Q: What does r²SCAN give for Mg2CdHg3O6 (space group C2/m)?
A: The conduction-band effective mass is 0.44 m0.

Task: estimate the GGA-PBEsol result for CdMgS$_{4}$SnZn (space group I-4).
Answer: conduction-band effective mass 0.51 m0

Q: What does PBEsol+D3(BJ) give for CdBi2S4 (space group R-3m) (-1.5% uniaxial strain along [1-100])?
A: The conduction-band effective mass is 0.17 m0.

Task: estimate the HSE06+D3(BJ) result for C$_{12}$H$_{14}$N$_{4}$O$_{6}$Zn (space group P-1).
Answer: conduction-band effective mass 1.79 m0

Q: What does r²SCAN give for Cd$_{2}$GeO$_{6}$Si (space group R-3) (100% unlike-species pairs, R-3 ordering)?
A: The conduction-band effective mass is 0.26 m0.

Task: estimate the TASK result for O$_{6}$Sr$_{2}$TiZr (space group P4/mmm) (constrained to the Ca$_{2}$ZrTiO$_{6}$ lattice) (remark: doubtful).
Answer: conduction-band effective mass 0.75 m0

Q: What does r²SCAN give for Ag2MgSnSTe3 (space group Cc)?
A: The conduction-band effective mass is 0.12 m0.

Task: estimate the TASK result for NaHgSe (space group C2/m).
Answer: conduction-band effective mass 0.37 m0

Task: estimate the GGA-PBEsol result for Cd$_{2}$SSe$_{3}$Sn (space group Cm) ([001] axis strained uniaxially by +1.2%).
Answer: conduction-band effective mass 0.14 m0

Q: What does GGA-PBEsol give for Br$_{4}$Fr$_{3}$K (space group Cmmm) ([010] axis strained uniaxially by +1.5%)?
A: The conduction-band effective mass is 0.34 m0.

Task: estimate the TASK result for C$_{6}$H$_{14}$F$_{2}$N$_{2}$O$_{10}$Sn$_{2}$ (space group P-1) (under 3 GPa pressure) (remark: doubtful).
Answer: conduction-band effective mass 3.06 m0

Task: estimate the r²SCAN result for CdZnGeSe4 (space group I-4) (-3% biaxial strain in the (001) plane).
Answer: conduction-band effective mass 0.17 m0

Task: estimate the r²SCAN result for Zn3HgSe4 (space group Pmm2).
Answer: conduction-band effective mass 0.09 m0

Q: What does GGA-PBEsol give for Al$_{4}$As$_{3}$CdSbSe (space group Pm) ((100) biaxial strain, ε = +1.5%)?
A: The conduction-band effective mass is 0.09 m0.

Task: estimate the GGA-PBEsol result for Hf$_{3}$N$_{8}$Si$_{3}$ (space group R3) (remark: doubtful).
Answer: conduction-band effective mass 1.03 m0

Task: estimate the SCAN+rVV10 result for C$_{5}$RuSe$_{5}$ (space group C2/c).
Answer: conduction-band effective mass 3.06 m0